First-principles data

Formula, Space group, Case, Functional, Remark, Result
CuInI4, R-3m, -, DFT-r2SCAN, -, density of electronic states g(E) within roughly 0.4 eV on either side of the Fermi level 0.759 states/eV per atom
Ta3VS10, P4mm, on the lattice of Ta3NbS10, DFT-PBEsol, -, density of electronic states g(E) within roughly 0.4 eV on either side of the Fermi level 0.486 states/eV per atom; spin polarisation near the Fermi level 25.05 %; largest atomic spin magnetic moment 0.980 Bohr magnetons
TaNb2Ru9, P-3m1, -, DFT (LDA), -, density of electronic states g(E) within roughly 0.4 eV on either side of the Fermi level 1.095 states/eV per atom
ZrPt3Se8, P2/m, at 4 GPa, r²SCAN+rVV10, -, density of electronic states g(E) within roughly 0.4 eV on either side of the Fermi level 0.236 states/eV per atom
BiGaSe2Te, P3m1, pressure: 0.5 GPa, rev-vdW-DF2, -, density of electronic states g(E) within roughly 0.4 eV on either side of the Fermi level 0.249 states/eV per atom
Ti8CN3, C222, pressure: 12 GPa, DFT-PBEsol, -, density of electronic states g(E) within roughly 0.4 eV on either side of the Fermi level 0.489 states/eV per atom
Nb3GeO8, P4/mmm, -, vdW-DF-C09, doubtful, density of electronic states g(E) within roughly 0.4 eV on either side of the Fermi level 0.379 states/eV per atom
Co2RhNiP2, P-62m, -, vdW-DF-cx, doubtful, density of electronic states g(E) within roughly 0.4 eV on either side of the Fermi level 0.822 states/eV per atom; spin polarisation near the Fermi level -29.63 %
Co9S8, Fm-3m, -, DFT (LDA), -, density of electronic states g(E) within roughly 0.4 eV on either side of the Fermi level 0.411 states/eV per atom
MoSTe, F-43m, -, DFT (LDA), -, density of electronic states g(E) within roughly 0.4 eV on either side of the Fermi level 0.658 states/eV per atom
ZrW3Si4, Cmc2_1, at the lattice parameters of ZrTi3Si4, DFT-r2SCAN, -, density of electronic states g(E) within roughly 0.4 eV on either side of the Fermi level 0.564 states/eV per atom
HfZr2TiN4, Pmm2, Pmm2 order with 62% unlike pairs, DFT-r2SCAN, -, density of electronic states g(E) within roughly 0.4 eV on either side of the Fermi level 0.288 states/eV per atom
ScZn2, I4_1/amd, -, DFT (LDA), -, density of electronic states g(E) within roughly 0.4 eV on either side of the Fermi level 0.654 states/eV per atom
FeNi2B3, C2/m, -, DFT-PBE, -, density of electronic states g(E) within roughly 0.4 eV on either side of the Fermi level 0.450 states/eV per atom; spin polarisation near the Fermi level -16.93 %; largest atomic spin magnetic moment 0.746 Bohr magnetons
Pb3HfNb2O9, Cmmm, -, SCAN, -, density of electronic states g(E) within roughly 0.4 eV on either side of the Fermi level 0.315 states/eV per atom
GeBi2Ga2Te7, P-3m1, -, DFT (LDA), -, density of electronic states g(E) within roughly 0.4 eV on either side of the Fermi level 0.326 states/eV per atom
ThCoZn4, Cmcm, -, DFT-PBEsol, -, density of electronic states g(E) within roughly 0.4 eV on either side of the Fermi level 0.669 states/eV per atom
HfZrMoN3, P3m1, +2.4% biaxial strain in the (0001) plane, DFT-PBE, -, density of electronic states g(E) within roughly 0.4 eV on either side of the Fermi level 0.453 states/eV per atom; energy difference ΔE with respect to the unstrained lattice 19.18 meV per atom; mean in-plane stress σ∥ (positive = tensile) 11.19 GPa
Nb2TaVO8, Cmm2, -, DFT-r2SCAN, not the ground state, density of electronic states g(E) within roughly 0.4 eV on either side of the Fermi level 0.300 states/eV per atom; spin polarisation near the Fermi level 69.08 %; largest atomic spin magnetic moment 1.899 Bohr magnetons
W2MoVS8, Pmm2, uniaxial [001] strain of +2%, r²SCAN+rVV10, -, density of electronic states g(E) within roughly 0.4 eV on either side of the Fermi level 0.226 states/eV per atom
Hf3Co4Ni2Si6, F222, "+1% biaxial strain in the (001) plane, other dimensions held", revTPSS, -, density of electronic states g(E) within roughly 0.4 eV on either side of the Fermi level 0.625 states/eV per atom
GaB5N4As2, P3m1, pressure: 2 GPa, GFN1-xTB (tight binding), -, density of electronic states g(E) within roughly 0.4 eV on either side of the Fermi level 0.098 states/eV per atom
AuGaTe2, I4/mcm, -, revPBE, -, density of electronic states g(E) within roughly 0.4 eV on either side of the Fermi level 0.521 states/eV per atom
HfPdTi, Pnma, pressure: 10 GPa, DFT-PBE, -, density of electronic states g(E) within roughly 0.4 eV on either side of the Fermi level 1.091 states/eV per atom
AgCuIn, Cm, biaxially strained by +3% in the (001) plane, rev-vdW-DF2, -, density of electronic states g(E) within roughly 0.4 eV on either side of the Fermi level 0.251 states/eV per atom
PdNi7Ge7Si, Pm, "(001)-plane biaxial strain: +1.6%, cell clamped out of plane", DFT-PBEsol, -, density of electronic states g(E) within roughly 0.4 eV on either side of the Fermi level 0.361 states/eV per atom
TiVW2N2, C222, -, DFT-PBEsol, -, density of electronic states g(E) within roughly 0.4 eV on either side of the Fermi level 0.440 states/eV per atom
Ti3Ta5C4, P3m1, -0.5% uniaxial strain along [0001], DFT-PBEsol, "doubtful: the average over energy may be far from the value at the Fermi level itself, and can even change the other way", density of electronic states g(E) within roughly 0.4 eV on either side of the Fermi level 0.620 states/eV per atom
Ge3N2P2, Pm, biaxially strained by +1% in the (001) plane, DFT-PBE, -, density of electronic states g(E) within roughly 0.4 eV on either side of the Fermi level 0.134 states/eV per atom; mean in-plane stress σ∥ (positive = tensile) 1.778 GPa
FeTaO2S2, P2/m, -, DFT-PBEsol, -, density of electronic states g(E) within roughly 0.4 eV on either side of the Fermi level 0.550 states/eV per atom; largest atomic spin magnetic moment 2.510 Bohr magnetons
HfWN2, P-6, -, MS2, -, density of electronic states g(E) within roughly 0.4 eV on either side of the Fermi level 0.126 states/eV per atom
Mo3ReS4Se4, P3m1, biaxially strained by +1% in the (0001) plane, DFT (LDA), doubtful, density of electronic states g(E) within roughly 0.4 eV on either side of the Fermi level 0.280 states/eV per atom